First-principles data

Crystal; Case; Method; Remark; Energy referenced to the most stable defect geometry with local symmetry -42m [eV]; ⟨d_NN⟩ around V [Å]; Deviation of the vanadium position from the ideal site [Å]; net magnetisation per impurity atom [μ_B]
3C-SiC (space group F-43m) doped with 1.5×10²¹ cm⁻³ V occupying 3.12% of the Si sites; periodic array of neutral dopants, at the undoped r2SCAN lattice, a competing form, site symmetry -43m; DFT-r2SCAN; not checked against measurements; 0.12; 1.963; 0.00; 1